The complex formed by Sn-site Ga and the H interstitial in cassiterite (tin dioxide) (charge 0, Cs symmetry, atom: the defect's H, with 1 O as neighbours) was studied in r2SCAN meta-GGA, where its H···O distance to the nearest acceptor that the O–H bond points toward equals 2.14 Å, its O···O distance to the nearest acceptor that the O–H bond points toward equals 3.12 Å and its O–H···O bond angle for the closest acceptor that O–H points towards equals 179 deg.